monoclinic hafnium dioxide (P2$_{1}$/c), C incorporated on the O sublattice paired with W incorporated on the Hf sublattice / r²SCAN (remark: the host may rearrange around C_O–W_Hf(+7); C_O–W_Hf(+7) may not be converged; C_O–W_Hf can rearrange into a lower defect) / metastable transition level above valence band (+7/+6) 0.66 eV